Computed values

* trigonal Cr<sub>4</sub>ZrSe<sub>8</sub> (P-3m1), on the lattice of Cr4TiSe8: mBEEF net magnetic moment 0.89 μB/atom
* orthorhombic PbMgSe<sub>2</sub> (Pmmn): r2SCAN+rVV10 calculated band gap 1.23 eV
* cubic LaGaO<sub>3</sub>: HLE17 median energy of the optical transitions 7.671 eV
* hexagonal Fe<sub>3</sub>SnSe<sub>2</sub> (P6<sub>3</sub>/mmc): r2SCAN+rVV10 (remark: without LO-TO splitting) highest zone-center phonon frequency 285 cm-1
* C3H7PO2 (P-1): HSE06+D3 lattice constant a 5.770 Å, lattice constant b 6.759 Å, lattice constant c 7.827 Å, density 1.270 g/cm³, mean distance to the nearest neighbour 1.202 Å, shortest distance from H to its first shell of neighbours 1.089 Å
* cubic BeTiIrAl (F-43m): DFT (PBEsol) mean electron effective mass 1.16 m_e
* CuIn3Sb2S2 (P-4m2): hybrid DFT (HSE06) calculated band gap 0.20 eV
* tetragonal Zr<sub>2</sub>Ir<sub>3</sub>CuSi<sub>4</sub> (P-4m2), +3% biaxial strain in the (001) plane, other dimensions held: DFT (r2SCAN) calculated band gap 0.00 eV
* Cu2InBS4 (I-4): hybrid DFT (HSE06) calculated band gap 2.48 eV
* tetragonal YbLa<sub>2</sub>O<sub>4</sub>I (P4/mmm): optPBE-vdW formation energy -3.06 eV/atom
* tetragonal CsRbH<sub>2</sub> (P4/mmm), +2.4% biaxial strain in the (110) plane: AM05 volume 26.2 Å³/atom
* tetragonal AuZn<sub>2</sub>Ge (P4/mmm): PET-OMAD-S (machine-learned potential) volume 15.9 Å³/atom
* tetragonal Mn<sub>2</sub>AgAl<sub>3</sub> (P4/mmm), -4.5% uniaxial strain along [001], other dimensions held: DFT (r2SCAN) density of states within about 0.2 eV of the Fermi level 0.358 states/eV per atom, spin polarisation near the Fermi level 1.39 %, largest spin moment on one atom 2.923 μB
* cubic BaGeBr<sub>6</sub> (Fm-3m): MS2 (remark: doubtful) hole mass (harmonic mean over directions) 2.260 m_e
* monoclinic ScGa<sub>3</sub>Al<sub>3</sub>N<sub>7</sub> (Cm), -1.5% uniaxial strain along [010]: DFT (r2SCAN) mean electron effective mass 0.29 m_e
* tetragonal Pd<sub>2</sub>Ge (P4/nmm), +1.2% biaxial strain in the (001) plane: DFT (PBEsol) volume 15.4 Å³/atom
* tetragonal MnGa (I-4m2): DFT (PBEsol) (remark: not the ground state) density of states within about 0.4 eV of the Fermi level 0.645 states/eV per atom, largest spin moment on one atom 2.416 μB
* monoclinic GeH<sub>4</sub> (C2/c), at 2 GPa: DFT (LDA) calculated band gap 4.54 eV
* tetragonal Sc<sub>3</sub>Ga<sub>2</sub>N<sub>5</sub> (I-4m2): PET-MAD-S 1.6 (machine-learned potential) formation energy -1.36 eV/atom
* trigonal Sn<sub>3</sub>Pb<sub>2</sub>Si (P3m1), on the lattice of Sn3Ge2Si: DFT (r2SCAN) mean distance to the nearest neighbour 2.597 Å, mean distance from the Pb site to its 4 nearest neighbours 2.694 Å
* monoclinic C<sub>4</sub>HClN<sub>2</sub>S<sub>2</sub> (P2<sub>1</sub>/c), at 0.5 GPa: r2SCAN+D3(BJ) (remark: without LO-TO splitting) highest zone-center phonon frequency 3171 cm-1
* triclinic C<sub>14</sub>H<sub>30</sub>Cl<sub>2</sub>N<sub>4</sub>O<sub>8</sub> (P1), at 2 GPa: rVV10 (remark: without LO-TO splitting) highest zone-center phonon frequency 3372 cm-1
* monoclinic Hf<sub>2</sub>Ti<sub>4</sub>AgSb (Pm): PET-OMat-S (machine-learned potential) formation energy -0.15 eV/atom
* tetragonal YSc<sub>2</sub>As<sub>3</sub> (I4/mmm), on the lattice of YSc2Sb3: DFT (PBEsol) mean distance to the nearest neighbour 2.867 Å, mean distance from the As site to its 6 nearest neighbours 2.961 Å